Calculated properties

hexagonal InCu (P6/mmm) by DFT-PBEsol → electronic DOS in a window of about ±0.2 eV centered on the Fermi energy 0.335 states/eV per atom
Ca3InNSb2 (Immm), neutral Sb-on-In antisite, 35-atom cell, from the pure elements by PET-OMAD-S (machine-learned potential) → defect formation energy 0.4 eV
FeIr7 (I4/mmm), Co substituting for Fe, 1 in 4 by DFT-PBEsol → electronic DOS in a window of about ±0.4 eV centered on the Fermi energy 0.984 states/eV per atom, DOS spin polarization near EF 2.62 %, net spin magnetic moment per cell 0.962 μB, highest spin moment of any atom 2.604 μB
(001) wolframite-type gallium orthotantalate surface, slab thickness = 12.4 Å by hybrid DFT (HSE06) → surface energy σ 1.5 J/m2